DFT results

Formula  System  Method  Remark  Result
non-crystalline SiO2 with 4.1 surface OH groups per square nanometer  reaction EtSH → SEt* + H* (by S-H scission, opening one of the surface's Si-O bonds; EtSH = ethanethiol), 10 Pa gas pressure, 1.45 nm² cell  transition-state theory on rev-vdW-DF2//r2SCAN+rVV10  this method missed its lab check on sticking probabilities; a lower path may exist; one patch of a glass that a learned potential made; the product can fall back, so it assumes a further step that takes 1 s; the slab has a lower form; with estimated vibrations  common logarithm of the net per-site reaction rate in s⁻¹ at 150 °C, competition from other reactions ignored -15.4; common logarithm of the net per-site reaction rate in s⁻¹ at 250 °C, competition from other reactions ignored -15.1; common logarithm of the net per-site reaction rate in s⁻¹ at 350 °C, competition from other reactions ignored -14.8; common logarithm of the net per-site reaction rate in s⁻¹ at 450 °C, competition from other reactions ignored -14.7
clean W(110) surface  reaction AlMe3 → C3H8Al* + H* (by C-H scission; AlMe3 = trimethylaluminium) at a full inhibitor layer of acetic acid (bound by AcOH → C2H3O2* + ½ H2; 7.4 per nm²), 10 Pa gas pressure, 1.48 nm² cell  transition-state theory on optB88-vdW//r2SCAN+rVV10  not checked against measurements; assumes that the H is carried off; the inhibitors move aside, over an unknown barrier; with estimated vibrations  common logarithm of the net per-site reaction rate in s⁻¹ at 150 °C, competition from other reactions ignored -32.7; common logarithm of the net per-site reaction rate in s⁻¹ at 250 °C, competition from other reactions ignored -26.6; common logarithm of the net per-site reaction rate in s⁻¹ at 350 °C, competition from other reactions ignored -22.6
amorphous Si3N4 with 4.3 NH2 and 4.3 NH per 100 Å² of surface  reaction N-H* + MoCl5 → N-MoCl4* + HCl at a full inhibitor layer of 2,2,6,6-tetramethyl-3,5-heptanedione (enol) (bound by Hthd + NH2* → C11H19O2* + NH3; 1.7 per nm²), less one molecule per cell,, 10 Pa gas pressure, 1.16 nm² cell  transition-state theory on optB88-vdW//r2SCAN+rVV10  not checked against measurements; an unconfirmed saddle; its edge-sharing tetrahedra may be unusually reactive; one patch of a glass that a learned potential made; the adsorbed precursor is ionized, so this holds only at about one per cell; the reference layer relaxed to a lower form; the slab has a lower form; with estimated vibrations  common logarithm of the net per-site reaction rate in s⁻¹ at 250 °C, competition from other reactions ignored 4.1; common logarithm of the net per-site reaction rate in s⁻¹ at 400 °C, competition from other reactions ignored 4.1; common logarithm of the net per-site reaction rate in s⁻¹ at 550 °C, competition from other reactions ignored 3.8
amorphous HfO2 with 6.7 OH per nm²  reaction [C2H2N3]* + Hf(NMe2)4 → NMe2* + [C2H2N3]Hf(NMe2)3* (Hf(NMe2)4 = tetrakis(dimethylamido)hafnium) at a full inhibitor layer of 1,2,4-triazole (bound by triazole + OH* → C2H2N3* + H2O; 4.2 per nm²), less one molecule per cell,, 1.19 nm² cell, gas at 10 Pa  transition-state theory on HSE06-D3(BJ)//r2SCAN+rVV10  not checked against measurements; from a constrained structure, not a true saddle; one patch of a glass that a learned potential made; the product can fall back, so it assumes a further step that takes 1 s; with estimated vibrations  common logarithm of the net per-site reaction rate in s⁻¹ at 150 °C, competition from other reactions ignored -10.6; common logarithm of the net per-site reaction rate in s⁻¹ at 250 °C, competition from other reactions ignored -12.5; common logarithm of the net per-site reaction rate in s⁻¹ at 350 °C, competition from other reactions ignored -13.8